Computed values

- hydroxylated wurtzite ZnO(0001), with 5.6 bridging OH per nm², surface Zn atom (bonded to 4 O, and to Cl of the adsorbate; 1.2 Å below the adsorbate-free surface's top heavy atom; one of 2 alike) beside reacted Cl2 (split into Cl (on Zn) and Cl (on O and Zn)), coverage 0.92 per nm²: PBEsol ΔSCF on r²SCAN+rVV10 geometries (remark: its lab check passed, but had no case like this; the slab has an unscreened polarization field; the slab's own field lowers the top's lines by roughly 0.2 eV against the substrate's; other products may be lower) core-level Zn 2p3/2 binding-energy shift (relative to the substrate's own line) 0.15 eV